Simulation summary

According to HSE06 on r2SCAN geometries, Si-site As at the Si-core 90° partial (Shockley type, basal plane) in hexagonal C1 Si1 [P6_3mc] (4H polytype, Burgers vector 1/3⟨1-100⟩, line along ⟨11-20⟩, glide plane (0001), core structure: glide set, with the double-period reconstruction, one defect per 12.3 Å of line) (remark: not checked against measurements) has a lowest-formation-energy charge state in the dislocation core, E_F at midgap of 1 e, a thermodynamically stable defect charge state in bulk, midgap Fermi level of 1 e and an ε(+1/0) − E_VBM,bulk at the core of 2.70 eV.
At the detailed balance with unit sticking on optB88-vdW//rev-vdW-DF2 level, Rh(100) with adsorbed CH4 (remark: the same calculation in rev-vdW-DF2 missed its lab check on binding energies) shows a base-10 logarithm of the desorption rate constant in s⁻¹ at 200 °C of 10.6, a base-10 logarithm of the desorption rate constant in s⁻¹ at 300 °C of 10.8 and a base-10 logarithm of the desorption rate constant in s⁻¹ at 400 °C of 10.9.
At the r²SCAN level, a Zn atom (bonded to 4 O; 3.67 Å from the defect) at an O vacancy (charge +2; the missing O was bonded to 4 Zn; nearest metals Zn at 1.9 Å, Zn at 2.2 Å, Zn at 2.5 Å, Zn at 2.5 Å and Zn at 3.3 Å) in In-Zn-O in the amorphous phase (In:Zn at. ratio 1:5) (remark: not checked against measurements; a learned potential made the glass; without the cell's charged background, about 0.2 eV higher per unit of positive charge; with the core hole its sign may differ) shows an initial-state contribution to the Zn 1s binding energy shift from the average over Zn atoms in the defect-free film of 0.15 eV and a defect-induced initial-state shift in the Zn 1s binding energy of the same atom of 0.01 eV.
According to r²SCAN, Zn substituting for Al at the Σ3 (112)[1-10] symmetric tilt grain boundary in RhAl with the CsCl structure (one solute per 0.87 nm² of GB, occupying the Al site that is most compressed) (remark: not checked against measurements) has a segregation energy relative to a substitutional site in bulk RhAl (negative = favorable segregation) of 0.16 eV.
According to PBEsol (partly with r2SCAN force constants) + T-matrix and Boltzmann transport, a vacancy on O's site in monoclinic ZrO2 [P21/c] (threefold O site, neutral, 1e20 defects/cm³, averaged over directions) (remark: the same calculation in r2SCAN missed its lab check; the change in the bonds probably reaches beyond the atoms calculated; the host's anharmonic force constants fit less well than usual; a lower structure may have been missed; this charge state may not be the stable one) has a lattice thermal conductivity suppression (1 − κ_L/κ_L,0) at 300 K of 10 % and an increase in inverse thermal conductivity at 300 K of 11 m K/kW.
At the HISS level, H at an interstitial site paired with a Ga vacancy (H(i)–V(Ga)) in monoclinic Ga2O3 (4-fold O-coordinated Ga site, mean distance 1.84 Å, total magnetic moment 1 μB for q = -1 and 0 μB for q = -2, metastable configuration for q = -1) (remark: this method missed its lab check) shows a double acceptor level (-/2-) above E_v of 2.16 eV and a double acceptor level (-/2-) below E_c of 3.23 eV.
At the HSE06 level, an As-vacancy complex (V(Ge)–As(Ge)) in diamond-cubic Ge [Fd-3m] (net spin moment: 0 μB for charge -1, 1 μB for charge -2) (remark: the spin is unsure; depends on the cell's size; such barriers missed their lab check, and real ones can be far lower) shows a Marcus-theory energy barrier to electron capture, initial charge -1 of 0.41 eV.
At the HSE06 level, an Y-for-Hf substitution paired with a La-for-Hf substitution (Y(Hf)–La(Hf)) in orthorhombic Hf1 O2 [Pca2_1] (lowest-energy structure taken separately for each charge) (remark: the pair may not be bound; not checked against measurements) shows a defect relaxation volume in charge state -2 at E_F = E_VBM of 22.2 Å3, a relaxation volume at charge -2, Fermi level at the bottom of the conduction band of 19.4 Å3, a ∂E^f/∂ε_biax, (001) plane, tensile ε > 0, q = -2, E_F = VBM of -406 meV/% and a formation energy strain slope, uniaxial tension ∥ [100], q = -2, E_F − E_VBM = 0 of -77 meV/%.